When the junction between InP and Al0.5In0.5As grown on InAs0.875P0.125(001) is calculated with HSE06 + spin-orbit coupling, the electron barrier from InP into Al0.5In0.5As is 0.161 eV, the hole barrier from InP into Al0.5In0.5As is -0.135 eV, the theoretical band gap of InP is 1.06 eV and the theoretical band gap of Al0.5In0.5As is 1.08 eV. When the zircon-type YVO4(110)/tetragonal BaTe2(101) interface is calculated with r2SCAN+rVV10 with HSE06 band edges, the hole barrier from YVO4 into BaTe2 is -3.47 eV and the electron barrier from BaTe2 into YVO4 is -0.0986 eV.